First-principles data

| Formula | Space group | System | Theory | Result |
|---|---|---|---|---|
| LaPtAlSi2(100) | I4mm | 8.7 Å thick film | rev-vdW-DF2 | workfunction 4.14 eV |
| HfCo4Zn8 | C2/m | neutral Co(Zn) center (12-fold site), supercell size: 26 atoms, reference: pure elements | SevenNet-l3i5 (machine-learned potential) | formation energy -0.16 eV |
| GaAlAsSb | Pmm2 | (100) surface, 6.3 Å film | DFT-r2SCAN | valence band maximum below the vacuum level 4.91 eV |
| RbAgZnS2 | Cmme | - | DFT-PBEsol | formation energy per atom -0.75 eV/atom |